Crystal, Case, Method, Remark, Result
gas-phase reaction e + MoO(OH)₂ → OH⁺ + MoO(OH) + 2e, -, B2GP-PLYP-D3(BJ)//ωB97X-D3(BJ), not checked against measurements; a ground state's spin is unsure, 0 K thermochemical threshold energy 17.32 eV
1T-cobalt ditelluride, r2SCAN-optimized geometry, PBEsol, "without dispersion, so weakly bound layers or chains may lie too far apart", areal ballistic conductance for transport normal to the (0001) plane 0.343 ×10¹⁵ S/m²; areal ballistic conductance for transport normal to the (101̄0) plane 0.553 ×10¹⁵ S/m²; areal ballistic conductance for transport normal to the (112̄0) plane 0.563 ×10¹⁵ S/m²; areal ballistic conductance for transport normal to the (101̄1) plane 0.509 ×10¹⁵ S/m²
monoclinic hafnium(IV) oxide, "phosphorus at the oxygen position, charge 0, spin 1/2, on the O site with 3 Hf at a mean 2.08 Å, about C1 symmetry, nucleus: Hf with 6 O at 2.03 to 2.24 Å and 1 P at 2.75 Å, 2.75 Å from the atom with the most spin", r2SCAN on HSE06 geometries, this charge is never the stable one, net spin within the atom's Voronoi cell 0.035 electrons
"freestanding Hf₀.₅Zr₀.₅O₂ membrane with (010) faces and 2 cation layers, derived from the polar oIII polymorph (Pca2_1)", "polar axis c, Hf and Zr in alternate planes, in-plane lattice relaxed, with areas as cut, bare", one-shot HSE06 on r2SCAN+rVV10 orbitals and geometries, "not checked against measurements; the film left that phase as it relaxed, and what it became depends on the search; the k-mesh can miss a band edge", ionization energy averaged over both surfaces 8.41 eV; electron affinity referenced to the mean vacuum level of the two surfaces 3.36 eV; theoretical VBM–CBM gap (counting any surface states) 5.0 eV